TaSiC2 in P63mc by GGA-PBE → DOS near EF (about ±0.4 eV) 0.341 states/eV per atom